With r²SCAN, we obtain for tetragonal ScFeAl5 (No. 123) a net moment of 0.00 μB/atom.